DFT results

Calculations on an O atom (bonded to 2 In and 1 Ga; 3.51 Å from the defect) at an O vacancy holding two H (charge 0; as two H on metals; the missing O was bonded to 3 In; nearest metals In at 1.9 Å, In at 2.1 Å, In at 2.3 Å, In at 3.1 Å and Ga at 3.4 Å) in In-Ga-Zn oxide (amorphous, 2:1:1 metal atomic ratio) with DFT-r2SCAN (remark: not checked against measurements; a learned potential made the glass; with the core hole its sign may differ) yield an initial-state O 1s binding-energy shift (relative to its element's mean in the defect-free film) of -0.07 eV and an initial-state O 1s binding-energy shift (relative to the same atom without the defect) of 0.03 eV.
With DFT-r2SCAN, we obtain for an O atom (bonded to 3 Ga; 3.12 Å from the defect) at interstitial H (charge +1; as a hydroxyl; nearest metals Ga at 2.3 Å, Ga at 2.4 Å, Ga at 2.5 Å, Ga at 2.6 Å and Ga at 3.4 Å) in amorphous Ga-Zn-O with Ga:Zn = 5:1 (remark: not checked against measurements; a learned potential made the glass; includes a lasting rearrangement of the glass; without the cell's charged background, about 0.2 eV higher per unit of positive charge; with the core hole its sign may differ) an initial-state O 1s binding-energy shift (relative to its element's mean in the defect-free film) of 0.72 eV and an initial-state O 1s binding-energy shift (relative to the same atom without the defect) of 0.00 eV.
With DFT-r2SCAN, we obtain for an O atom (bonded to 1 In and 2 Ga; 2.97 Å from the defect) at an O vacancy (charge +2; the missing O was bonded to 1 In and 2 Ga; nearest metals Ga at 2.2 Å, In at 2.3 Å, Ga at 2.7 Å, Ga at 2.9 Å and Ga at 3.3 Å) in amorphous In-Ga oxide (In:Ga = 1:5) (remark: not checked against measurements; a learned potential made the glass; without the cell's charged background, about 0.2 eV higher per unit of positive charge; with the core hole its sign may differ) an initial-state O 1s binding-energy shift (relative to its element's mean in the defect-free film) of -0.09 eV and an initial-state O 1s binding-energy shift (relative to the same atom without the defect) of 0.37 eV.
Calculations on an O atom (bonded to 2 Ga and 2 Zn; 2.68 Å from the defect) at interstitial H (charge +1; as a hydroxyl; nearest metals Zn at 2.4 Å, Ga at 2.4 Å, Zn at 2.5 Å, Zn at 2.7 Å and Ga at 2.9 Å) in amorphous Ga-Zn-O with Ga:Zn = 1:2 with DFT-r2SCAN (remark: not checked against measurements; a learned potential made the glass; without the cell's charged background, about 0.2 eV higher per unit of positive charge; with the core hole its sign may differ) yield an initial-state O 1s binding-energy shift (relative to its element's mean in the defect-free film) of 0.17 eV and an initial-state O 1s binding-energy shift (relative to the same atom without the defect) of -0.05 eV.
Calculations on an O atom (bonded to 4 In; 3.66 Å from the defect) at an O vacancy (charge 0; the missing O was bonded to 3 In and 1 Zn; nearest metals In at 2.0 Å, In at 2.1 Å, In at 2.5 Å, Zn at 2.8 Å and In at 3.0 Å) in amorphous In-Zn-O with In:Zn = 2:1 with DFT-r2SCAN (remark: not checked against measurements; a learned potential made the glass; it may ionize in a larger cell; with the core hole its sign may differ) yield an initial-state O 1s binding-energy shift (relative to its element's mean in the defect-free film) of 0.50 eV and an initial-state O 1s binding-energy shift (relative to the same atom without the defect) of 0.02 eV.
With DFT-r2SCAN, we obtain for an O atom (bonded to 4 In; 2.46 Å from the defect) at an O vacancy holding two H (charge +2; as one H on metal and a hydroxyl; the missing O was bonded to 4 In; nearest metals In at 2.1 Å, In at 2.1 Å, In at 2.4 Å, In at 2.6 Å and In at 3.5 Å) in amorphous In2O3 (remark: not checked against measurements; a learned potential made the glass; without the cell's charged background, about 0.2 eV higher per unit of positive charge; with the core hole its sign may differ) an initial-state O 1s binding-energy shift (relative to its element's mean in the defect-free film) of 0.02 eV and an initial-state O 1s binding-energy shift (relative to the same atom without the defect) of 0.16 eV.
With DFT-r2SCAN, we obtain for an O atom (bonded to 4 In; 3.42 Å from the defect) at interstitial H (charge -1; as H on metal; nearest metals In at 1.8 Å, In at 3.1 Å, In at 3.4 Å, In at 3.5 Å and In at 3.5 Å) in amorphous In-Ga-Zn oxide (In:Ga:Zn = 4:1:1) (remark: not checked against measurements; a learned potential made the glass; usually not the lowest form at this charge; without the cell's charged background, about 0.2 eV higher per unit of positive charge; with the core hole its sign may differ) an initial-state O 1s binding-energy shift (relative to its element's mean in the defect-free film) of 0.30 eV and an initial-state O 1s binding-energy shift (relative to the same atom without the defect) of -0.01 eV.
With DFT-r2SCAN, we obtain for an O atom (bonded to 1 Ga and 2 Zn; 1.98 Å from the defect) at interstitial H (charge +1; as a hydroxyl; nearest metals In at 2.6 Å, In at 2.7 Å, In at 2.7 Å, Ga at 2.8 Å and In at 3.0 Å) in amorphous In-Ga-Zn oxide (In:Ga:Zn = 3:2:1) (remark: not checked against measurements; a learned potential made the glass; without the cell's charged background, about 0.2 eV higher per unit of positive charge; with the core hole its sign may differ) an initial-state O 1s binding-energy shift (relative to its element's mean in the defect-free film) of -0.10 eV and an initial-state O 1s binding-energy shift (relative to the same atom without the defect) of 0.08 eV.
With DFT-r2SCAN, we obtain for an O atom (bonded to 1 In and 3 Zn; 3.93 Å from the defect) at interstitial H (charge +1; as a hydroxyl; nearest metals Zn at 2.2 Å, Zn at 2.3 Å, Zn at 2.4 Å, Zn at 2.5 Å and Zn at 2.6 Å) in amorphous In-Zn oxide (In:Zn = 1:5) (remark: not checked against measurements; a learned potential made the glass; without the cell's charged background, about 0.2 eV higher per unit of positive charge; with the core hole its sign may differ) an initial-state O 1s binding-energy shift (relative to its element's mean in the defect-free film) of 0.03 eV and an initial-state O 1s binding-energy shift (relative to the same atom without the defect) of 0.10 eV.
With DFT-r2SCAN, we obtain for an O atom (bonded to 1 In, 1 Ga and 2 Zn; 3.46 Å from the defect) at interstitial H (charge -1; as H on metal; nearest metals Zn at 1.6 Å, Zn at 1.7 Å, Zn at 2.8 Å, Zn at 2.8 Å and Ga at 3.0 Å) in In-Ga-Zn oxide (amorphous, 2:1:3 metal atomic ratio) (remark: not checked against measurements; a learned potential made the glass; usually not the lowest form at this charge; without the cell's charged background, about 0.2 eV higher per unit of positive charge; with the core hole its sign may differ) an initial-state O 1s binding-energy shift (relative to its element's mean in the defect-free film) of 0.23 eV and an initial-state O 1s binding-energy shift (relative to the same atom without the defect) of -0.33 eV.
Calculations on an O atom (bonded to 1 In and 3 Zn; 3.57 Å from the defect) at interstitial H (charge -1; as a hydroxyl; nearest metals Zn at 2.4 Å, Zn at 2.9 Å, In at 2.9 Å, Zn at 2.9 Å and In at 3.0 Å) in amorphous In-Zn oxide (In:Zn = 1:3) with DFT-r2SCAN (remark: not checked against measurements; a learned potential made the glass; it may ionize in a larger cell; metals trap two of the electrons, and in HSE06 such forms are almost never as stable as charge +1; includes a lasting rearrangement of the glass; without the cell's charged background, about 0.2 eV higher per unit of positive charge; with the core hole its sign may differ) yield an initial-state O 1s binding-energy shift (relative to its element's mean in the defect-free film) of -0.09 eV and an initial-state O 1s binding-energy shift (relative to the same atom without the defect) of 0.15 eV.
With DFT-r2SCAN, we obtain for an O atom (bonded to 3 In and 1 Zn; 3.84 Å from the defect) at interstitial H (charge +1; as a hydroxyl; nearest metals Zn at 2.5 Å, In at 2.5 Å, In at 2.8 Å, In at 2.9 Å and Ga at 2.9 Å) in In-Ga-Zn oxide (amorphous, 3:1:2 metal atomic ratio) (remark: not checked against measurements; a learned potential made the glass; without the cell's charged background, about 0.2 eV higher per unit of positive charge; with the core hole its sign may differ) an initial-state O 1s binding-energy shift (relative to its element's mean in the defect-free film) of 0.04 eV and an initial-state O 1s binding-energy shift (relative to the same atom without the defect) of 0.15 eV.
Calculations on an O atom (bonded to 1 In and 2 Ga; 3.84 Å from the defect) at an O vacancy (charge +2; the missing O was bonded to 2 In and 1 Ga; nearest metals Ga at 2.6 Å, In at 2.6 Å, In at 2.8 Å, In at 3.2 Å and In at 3.4 Å) in amorphous In-Ga-O with In:Ga = 2:1 with DFT-r2SCAN (remark: not checked against measurements; a learned potential made the glass; includes a lasting rearrangement of the glass; without the cell's charged background, about 0.2 eV higher per unit of positive charge; with the core hole its sign may differ) yield an initial-state O 1s binding-energy shift (relative to its element's mean in the defect-free film) of -0.12 eV and an initial-state O 1s binding-energy shift (relative to the same atom without the defect) of 0.23 eV.
With DFT-r2SCAN, we obtain for an O atom (bonded to 3 In and 1 Zn; 2.97 Å from the defect) at an O vacancy (charge +2; the missing O was bonded to 4 In; nearest metals In at 2.2 Å, In at 2.2 Å, In at 2.4 Å, In at 2.4 Å and In at 3.0 Å) in amorphous In-Zn-O with In:Zn = 5:1 (remark: not checked against measurements; a learned potential made the glass; without the cell's charged background, about 0.2 eV higher per unit of positive charge; with the core hole its sign may differ) an initial-state O 1s binding-energy shift (relative to its element's mean in the defect-free film) of 0.21 eV and an initial-state O 1s binding-energy shift (relative to the same atom without the defect) of 0.16 eV.
Calculations on an O atom (bonded to 2 Ga and 1 Zn; 3.61 Å from the defect) at interstitial H (charge +1; as a hydroxyl; nearest metals Ga at 2.3 Å, Zn at 2.4 Å, Zn at 2.5 Å, Ga at 2.7 Å and Ga at 2.8 Å) in amorphous Ga-Zn oxide (Ga:Zn = 1:1) with DFT-r2SCAN (remark: not checked against measurements; a learned potential made the glass; without the cell's charged background, about 0.2 eV higher per unit of positive charge; with the core hole its sign may differ) yield an initial-state O 1s binding-energy shift (relative to its element's mean in the defect-free film) of -0.12 eV and an initial-state O 1s binding-energy shift (relative to the same atom without the defect) of 0.20 eV.
With DFT-r2SCAN, we obtain for an O atom (bonded to 2 In and 1 Ga; 3.02 Å from the defect) at an O vacancy (charge 0; the missing O was bonded to 2 In and 2 Zn; nearest metals In at 1.9 Å, In at 1.9 Å, Zn at 2.2 Å, Zn at 2.3 Å and Ga at 3.4 Å) in amorphous phase of InGaZnO₄ (3 K/ps quench) (remark: not checked against measurements; a learned potential made the glass; with the core hole its sign may differ) an initial-state O 1s binding-energy shift (relative to its element's mean in the defect-free film) of 0.10 eV and an initial-state O 1s binding-energy shift (relative to the same atom without the defect) of 0.04 eV.
With DFT-r2SCAN, we obtain for an O atom (bonded to 1 In and 2 Ga; 3.10 Å from the defect) at an O vacancy (charge 0; the missing O was bonded to 1 In and 2 Ga; nearest metals Ga at 1.5 Å, In at 1.9 Å, Ga at 2.4 Å, Ga at 3.3 Å and Ga at 3.7 Å) in In-Ga-Zn oxide (amorphous, 2:3:1 metal atomic ratio) (remark: not checked against measurements; a learned potential made the glass; with the core hole its sign may differ) an initial-state O 1s binding-energy shift (relative to its element's mean in the defect-free film) of -0.01 eV and an initial-state O 1s binding-energy shift (relative to the same atom without the defect) of -0.03 eV.
With DFT-r2SCAN, we obtain for an O atom (bonded to 2 In and 2 Zn; 3.20 Å from the defect) at an O vacancy (charge 0; the missing O was bonded to 2 In and 2 Zn; nearest metals In at 1.4 Å, Zn at 1.7 Å, In at 2.6 Å, Zn at 2.7 Å and Zn at 3.0 Å) in amorphous In-Zn-O with In:Zn = 1:1 (remark: not checked against measurements; a learned potential made the glass; it may ionize in a larger cell; with the core hole its sign may differ) an initial-state O 1s binding-energy shift (relative to its element's mean in the defect-free film) of -0.14 eV and an initial-state O 1s binding-energy shift (relative to the same atom without the defect) of -0.06 eV.
Calculations on an O atom (bonded to 2 In, 1 Ga and 1 Zn; 3.90 Å from the defect) at interstitial H (charge -1; as a hydroxyl; nearest metals Zn at 2.5 Å, Zn at 2.5 Å, Ga at 2.6 Å, Ga at 2.6 Å and Ga at 2.9 Å) in In-Ga-Zn oxide (amorphous, 1:2:1 metal atomic ratio) with DFT-r2SCAN (remark: not checked against measurements; a learned potential made the glass; metals trap two of the electrons, and in HSE06 such forms are almost never as stable as charge +1; includes a lasting rearrangement of the glass; without the cell's charged background, about 0.2 eV higher per unit of positive charge; with the core hole its sign may differ) yield an initial-state O 1s binding-energy shift (relative to its element's mean in the defect-free film) of -0.25 eV and an initial-state O 1s binding-energy shift (relative to the same atom without the defect) of -0.11 eV.
With DFT-r2SCAN, we obtain for an O atom (bonded to 1 Ga and 3 Zn; 2.43 Å from the defect) at an O vacancy holding one H (charge -1; as H on metal; the missing O was bonded to 2 In and 2 Zn; nearest metals In at 2.0 Å, Zn at 2.0 Å, In at 2.1 Å, Zn at 2.3 Å and Ga at 3.4 Å) in In-Ga-Zn oxide (amorphous, 2:1:2 metal atomic ratio) (remark: not checked against measurements; a learned potential made the glass; it may ionize in a larger cell; metals trap two of the electrons, and in HSE06 such forms are almost never as stable as charge +1; without the cell's charged background, about 0.2 eV higher per unit of positive charge; with the core hole its sign may differ) an initial-state O 1s binding-energy shift (relative to its element's mean in the defect-free film) of 0.39 eV and an initial-state O 1s binding-energy shift (relative to the same atom without the defect) of -0.20 eV.
Calculations on an O atom (bonded to 2 In and 1 Zn; 3.76 Å from the defect) at interstitial H (charge -1; as a hydroxyl; nearest metals In at 2.3 Å, Zn at 2.5 Å, In at 2.5 Å, In at 2.7 Å and Zn at 3.0 Å) in In-Ga-Zn oxide (amorphous, 5:1:3 metal atomic ratio) with DFT-r2SCAN (remark: not checked against measurements; a learned potential made the glass; metals trap two of the electrons, and in HSE06 such forms are almost never as stable as charge +1; includes a lasting rearrangement of the glass; without the cell's charged background, about 0.2 eV higher per unit of positive charge; with the core hole its sign may differ) yield an initial-state O 1s binding-energy shift (relative to its element's mean in the defect-free film) of -0.22 eV and an initial-state O 1s binding-energy shift (relative to the same atom without the defect) of -0.06 eV.
Calculations on an O atom (neighbours Ga at 1.87 Å (which has 5 O), Ga at 1.88 Å (5 O), In at 2.07 Å (6 O); 3.24 Å from the defect) at an O vacancy holding one H (charge +1; as H on metal; the missing O was bonded to 2 In and 1 Ga; nearest metals Ga at 1.9 Å, In at 2.7 Å, Ga at 3.0 Å, Ga at 3.2 Å and In at 3.2 Å) in amorphous In-Ga-O with In:Ga = 1:2 with DFT-r2SCAN (remark: not checked against measurements; a learned potential made the glass; without the cell's charged background, about 0.2 eV higher per unit of positive charge; with the core hole its sign may differ) yield an initial-state O 1s binding-energy shift (relative to its element's mean in the defect-free film) of -1.01 eV and an initial-state O 1s binding-energy shift (relative to the same atom without the defect) of -0.45 eV.
Calculations on an O atom (bonded to 3 Ga and 1 Zn; 2.94 Å from the defect) at interstitial H (charge -1; as H on metal; nearest metals Ga at 1.5 Å, Zn at 2.4 Å, Ga at 2.5 Å, Ga at 2.9 Å and Ga at 3.3 Å) in amorphous Ga-Zn-O with Ga:Zn = 2:1 with DFT-r2SCAN (remark: not checked against measurements; a learned potential made the glass; usually not the lowest form at this charge; without the cell's charged background, about 0.2 eV higher per unit of positive charge; with the core hole its sign may differ) yield an initial-state O 1s binding-energy shift (relative to its element's mean in the defect-free film) of -0.15 eV and an initial-state O 1s binding-energy shift (relative to the same atom without the defect) of 0.07 eV.
With DFT-r2SCAN, we obtain for an O atom (neighbours Ga at 1.84 Å (which has 4 O), Zn at 1.89 Å (4 O), In at 2.12 Å (5 O); 2.64 Å from the defect) at interstitial H (charge -1; as H on metal; nearest metals Zn at 1.7 Å, In at 2.0 Å, In at 2.8 Å, Zn at 3.1 Å and Ga at 3.4 Å) in amorphous In-Ga-Zn oxide (In:Ga:Zn = 1:1:2) (remark: not checked against measurements; a learned potential made the glass; usually not the lowest form at this charge; without the cell's charged background, about 0.2 eV higher per unit of positive charge; with the core hole its sign may differ) an initial-state O 1s binding-energy shift (relative to its element's mean in the defect-free film) of -0.48 eV and an initial-state O 1s binding-energy shift (relative to the same atom without the defect) of -0.32 eV.